DFT results

C interstitial near the nitrided SiO2/4H-SiC interface on the polar faces, 0.6 Å into the amorphous SiO2 from interface 2, the C face, (000-1), of 4H-SiC against nitrided SiO2, bonded to 1 C + 1 O at charge +2, bonded to 1 C + 1 O + 1 Si at charge -2 by DFT (r2SCAN) (remark: one site in one model; one charge is only metastable; includes a wider rearrangement of the stack; the same calculation in HSE06 missed its lab check) → (+2/+1) charge transition level above the VBM of 4H-SiC -0.14 eV, (+2/0) charge transition level above the VBM of 4H-SiC -0.08 eV, (+1/0) charge transition level above the VBM of 4H-SiC -0.03 eV
V_O centre in the near-interface region of the Al2O3/4H-SiC(0001) system, 0.8 Å into the amorphous Al2O3 from interface 1, the Si face, (0001), of 4H-SiC against Al2O3 by DFT (r2SCAN) (remark: one site in one model; a metastable level in HSE06; the glass itself may hold the carrier; includes a wider rearrangement of the stack; the same calculation in HSE06 missed its lab check) → (-1/-2) charge transition level above the VBM of 4H-SiC 2.08 eV